Calculated properties

derived from AMSET without the carriers' screening of phonons (r²SCAN's bands fitted to HSE06's, with spin-orbit coupling), and from the phonons' Boltzmann equation (r²SCAN+rVV10) predicts that BiSb3Te6 (R3m, #160) has a figure of merit zT at 600 K and optimal electron doping, with κl scaled from its 300 K value of 0.469.

r²SCAN predicts that the (10-14) surface of CaGe(BO3)2 (R-3) has a surface energy per unit area of 0.81 J m-2.